NbNaO₂ (space group P6₃/mmc) / r²SCAN / ε(0): 11
In₁₆Mn₇CdO₃₂ (space group Cm) / r²SCAN+U / bulk modulus K: 149 GPa
Hf₂As₃ (space group P4/nmm), (111) surface / r²SCAN+rVV10 / surface energy per unit area: 1.1 J m-2
Cu2HfO3 (space group P63cm) / r²SCAN+U / density: 7.25 g/cm3 / ΔE vs. competing phases: 84 meV/atom